Crystal & Case & Functional & Remark & net Bader charge of the hafnium atom in the ground state [e] & Bader charge of Hf with the core hole (hole charge included) [e] & Bader electrons gained by the adsorbate upon core-hole creation (overestimates the charge transfer) \\
\hline
OH-terminated m-HfO$_2$(-111) (terminal OH: 2.3 nm⁻², bridging OH: 2.3 nm⁻²) & Hf atom (in C7H11HfN; bonded to N and 5 C, and to 4 O of the surface) of the adsorbed product of the step O-H* + O-Hf(C5H5)(NMe2)2* → (O)2Hf(C5H5)(NMe2)* + HNMe2 (earlier: HfCp(NMe2)3 binds at O-H and loses NMe2 as HNMe2), at a coverage of 0.76/nm² & r2SCAN on r2SCAN+rVV10 geometries & the product may have lower forms & 2.42 & 2.44 & 0.48 \\